Calculated properties

CrAsSe3 (C2/m) | r2SCAN+rVV10 | mean free path above which phonons carry half of the heat at room temperature (Boltzmann transport, r²SCAN) 49.6 nm | proportion of heat-carrying phonon scattering due to four-phonon interactions in an r2SCAN BTE calculation at room temperature 4.2 %
cubic As7In8Sb (F-43m) | r²SCAN | mean free path above which phonons carry half of the heat at room temperature (Boltzmann transport, r²SCAN) 352.8 nm | proportion of heat-carrying phonon scattering due to four-phonon interactions in an r2SCAN BTE calculation at room temperature 17.0 %
tetragonal neodymium lead oxide Nd2PbO (P4/nmm) | r²SCAN | mean free path above which phonons carry half of the heat at room temperature (Boltzmann transport, r²SCAN) 31.6 nm | proportion of heat-carrying phonon scattering due to four-phonon interactions in an r2SCAN BTE calculation at room temperature 15.9 %
ZrGeTe3 (Pnma) | r2SCAN+rVV10 | mean free path above which phonons carry half of the heat at room temperature (Boltzmann transport, r²SCAN) 15.2 nm | proportion of heat-carrying phonon scattering due to four-phonon interactions in an r2SCAN BTE calculation at room temperature 9.6 %
monoclinic Gd2MoO6 | r²SCAN | mean free path above which phonons carry half of the heat at room temperature (Boltzmann transport, r²SCAN) 26.4 nm | proportion of heat-carrying phonon scattering due to four-phonon interactions in an r2SCAN BTE calculation at room temperature 4.7 % | increase in κ_L from natural abundance to isotopically pure at room temperature in r2SCAN 0.35 %
rhombohedral gadolinium bismuth telluride GdBiTe3 (R3m) | r2SCAN+rVV10 | mean free path above which phonons carry half of the heat at room temperature (Boltzmann transport, r²SCAN) 38.0 nm | proportion of heat-carrying phonon scattering due to four-phonon interactions in an r2SCAN BTE calculation at room temperature 6.5 %
orthorhombic erbium gallium selenide Er2GaSe (Cmcm) | r2SCAN+rVV10 | mean free path above which phonons carry half of the heat at room temperature (Boltzmann transport, r²SCAN) 84.5 nm | proportion of heat-carrying phonon scattering due to four-phonon interactions in an r2SCAN BTE calculation at room temperature 6.0 % | relative increase in κ_ph at room temperature with all elements monoisotopic (r²SCAN including dispersion forces) 1.3 %
monoclinic manganese scandium oxide MnScO3 (P21/c) | r²SCAN | mean free path above which phonons carry half of the heat at room temperature (Boltzmann transport, r²SCAN) 4.6 nm | proportion of heat-carrying phonon scattering due to four-phonon interactions in an r2SCAN BTE calculation at room temperature 17.4 %
trigonal Bi2Pb2SeTe4 (P-3m1) | r2SCAN+rVV10 | mean free path above which phonons carry half of the heat at room temperature (Boltzmann transport, r²SCAN) 18.4 nm | average lattice thermal conductivity κ_L at room temperature without isotope scattering (Boltzmann transport equation, r2SCAN) 0.97 W/(m·K) | proportion of heat-carrying phonon scattering due to four-phonon interactions in an r2SCAN BTE calculation at room temperature 10.0 % | κ_L along the highest-κ direction at room temperature (r2SCAN, BTE) 1.17 W/(m·K)
rhombohedral Bi2S3Sb2 (R-3m) | r2SCAN+rVV10 | mean free path above which phonons carry half of the heat at room temperature (Boltzmann transport, r²SCAN) 16.7 nm | proportion of heat-carrying phonon scattering due to four-phonon interactions in an r2SCAN BTE calculation at room temperature 15.0 %
monoclinic palladium silver telluride Pd6Ag3Te (P21/m) | r²SCAN | mean free path above which phonons carry half of the heat at room temperature (Boltzmann transport, r²SCAN) 4.5 nm | proportion of heat-carrying phonon scattering due to four-phonon interactions in an r2SCAN BTE calculation at room temperature 11.1 %
tetragonal magnesium hafnium nitride MgHfN2 (I41/amd) | r²SCAN | mean free path above which phonons carry half of the heat at room temperature (Boltzmann transport, r²SCAN) 248.5 nm | proportion of heat-carrying phonon scattering due to four-phonon interactions in an r2SCAN BTE calculation at room temperature 11.4 %
tetragonal AsCuIn2Te2 (I-4m2) | r²SCAN | mean free path above which phonons carry half of the heat at room temperature (Boltzmann transport, r²SCAN) 114.4 nm | four-phonon contribution to the total scattering rate of heat-carrying phonons at room temperature (r2SCAN) 16.4 %
rhombohedral manganese titanium selenide MnTi3Se6 (R-3) | r²SCAN | mean free path above which phonons carry half of the heat at room temperature (Boltzmann transport, r²SCAN) 22.5 nm | proportion of heat-carrying phonon scattering due to four-phonon interactions in an r2SCAN BTE calculation at room temperature 8.0 %
Hg3CdTe4 (P-43m) | r²SCAN | mean free path above which phonons carry half of the heat at room temperature (Boltzmann transport, r²SCAN) 19.9 nm | proportion of heat-carrying phonon scattering due to four-phonon interactions in an r2SCAN BTE calculation at room temperature 43.7 %
pyrochlore Mn2O7Y2 | r²SCAN | mean free path above which phonons carry half of the heat at room temperature (Boltzmann transport, r²SCAN) 36.9 nm | proportion of heat-carrying phonon scattering due to four-phonon interactions in an r2SCAN BTE calculation at room temperature 12.2 %
tetragonal silver gallium aluminum sulfide AgGaAl4S8 (P-42m) | r²SCAN | mean free path above which phonons carry half of the heat at room temperature (Boltzmann transport, r²SCAN) 16.6 nm | average lattice thermal conductivity κ_L at room temperature without isotope scattering (Boltzmann transport equation, r2SCAN) 3.62 W/(m·K) | proportion of heat-carrying phonon scattering due to four-phonon interactions in an r2SCAN BTE calculation at room temperature 13.4 %
CuIn2AsS2 (I-4m2) | r2SCAN+rVV10 | mean free path above which phonons carry half of the heat at room temperature (Boltzmann transport, r²SCAN) 106.3 nm | proportion of heat-carrying phonon scattering due to four-phonon interactions in an r2SCAN BTE calculation at room temperature 20.7 %
CuGeAsTe (R3m) | r²SCAN | mean free path above which phonons carry half of the heat at room temperature (Boltzmann transport, r²SCAN) 66.0 nm | proportion of heat-carrying phonon scattering due to four-phonon interactions in an r2SCAN BTE calculation at room temperature 11.5 %
trigonal gadolinium bismuth iodide Gd2BiI2 (P-3m1) | r2SCAN+rVV10 | mean free path above which phonons carry half of the heat at room temperature (Boltzmann transport, r²SCAN) 41.4 nm | proportion of heat-carrying phonon scattering due to four-phonon interactions in an r2SCAN BTE calculation at room temperature 10.7 %
monoclinic AsSc3Te3 (P21/m) | r²SCAN | mean free path above which phonons carry half of the heat at room temperature (Boltzmann transport, r²SCAN) 41.1 nm | proportion of heat-carrying phonon scattering due to four-phonon interactions in an r2SCAN BTE calculation at room temperature 4.9 %
Hf6ON (R-3) | r²SCAN | mean free path above which phonons carry half of the heat at room temperature (Boltzmann transport, r²SCAN) 41.3 nm | proportion of heat-carrying phonon scattering due to four-phonon interactions in an r2SCAN BTE calculation at room temperature 6.5 %
cubic silver hafnium telluride Ag3HfTe4 (P-43m) | r²SCAN | mean free path above which phonons carry half of the heat at room temperature (Boltzmann transport, r²SCAN) 36.2 nm | proportion of heat-carrying phonon scattering due to four-phonon interactions in an r2SCAN BTE calculation at room temperature 24.5 %
orthorhombic barium gallium oxide Ba5Ga6O14 (Cmc21) | r²SCAN | mean free path above which phonons carry half of the heat at room temperature (Boltzmann transport, r²SCAN) 30.0 nm | proportion of heat-carrying phonon scattering due to four-phonon interactions in an r2SCAN BTE calculation at room temperature 7.2 %
hexagonal lanthanum tantalum oxide LaTa7O19 (P-6c2) | r²SCAN | mean free path above which phonons carry half of the heat at room temperature (Boltzmann transport, r²SCAN) 69.1 nm | proportion of heat-carrying phonon scattering due to four-phonon interactions in an r2SCAN BTE calculation at room temperature 11.8 %
trigonal Br2Er2Si (P-3m1) | r2SCAN+rVV10 | mean free path above which phonons carry half of the heat at room temperature (Boltzmann transport, r²SCAN) 34.1 nm | proportion of heat-carrying phonon scattering due to four-phonon interactions in an r2SCAN BTE calculation at room temperature 11.7 %
tetragonal magnesium mercury zinc oxide Mg14HgZnO16 (P4/mmm) | r²SCAN | mean free path above which phonons carry half of the heat at room temperature (Boltzmann transport, r²SCAN) 23.8 nm | average lattice thermal conductivity κ_L at room temperature without isotope scattering (Boltzmann transport equation, r2SCAN) 7.70 W/(m·K) | proportion of heat-carrying phonon scattering due to four-phonon interactions in an r2SCAN BTE calculation at room temperature 6.6 %
orthorhombic potassium gadolinium chloride K2GdCl5 (Pnma) | r2SCAN+rVV10 | mean free path above which phonons carry half of the heat at room temperature (Boltzmann transport, r²SCAN) 12.2 nm | proportion of heat-carrying phonon scattering due to four-phonon interactions in an r2SCAN BTE calculation at room temperature 10.7 %
orthorhombic cesium manganese telluride Cs2MnTe2 (Ibam) | r2SCAN+rVV10 | mean free path above which phonons carry half of the heat at room temperature (Boltzmann transport, r²SCAN) 13.0 nm | proportion of heat-carrying phonon scattering due to four-phonon interactions in an r2SCAN BTE calculation at room temperature 11.3 %
orthorhombic calcium gallium oxide Ca3Ga4O9 (Cmm2) | r²SCAN | mean free path above which phonons carry half of the heat at room temperature (Boltzmann transport, r²SCAN) 13.9 nm | proportion of heat-carrying phonon scattering due to four-phonon interactions in an r2SCAN BTE calculation at room temperature 18.3 %
HgCdTeSe (R3m) | r2SCAN+rVV10 | mean free path above which phonons carry half of the heat at room temperature (Boltzmann transport, r²SCAN) 13.6 nm | proportion of heat-carrying phonon scattering due to four-phonon interactions in an r2SCAN BTE calculation at room temperature 50.2 %
monoclinic yttrium indium sulfide YInS3 (P21/m) | r2SCAN+rVV10 | mean free path above which phonons carry half of the heat at room temperature (Boltzmann transport, r²SCAN) 52.6 nm | proportion of heat-carrying phonon scattering due to four-phonon interactions in an r2SCAN BTE calculation at room temperature 30.8 %